r2SCAN+rVV10 run on tetragonal Zn2AsCl in P41212, #92 finished: magnetic moment = 0.00 Bohr magnetons per atom
DFT-r2SCAN run on Heusler InAu2Tm (remark: 4f moments left out) finished: magnetic moment = 0.00 Bohr magnetons per atom
DFT-r2SCAN run on monoclinic MnGd15Ca8O32 in C2/m, #12 (remark: the magnetic order is undecided) finished: magnetic moment = 0.30 Bohr magnetons per atom
r2SCAN+rVV10 run on monoclinic CuCsTeS3 in C2/m, #12 finished: magnetic moment = 0.00 Bohr magnetons per atom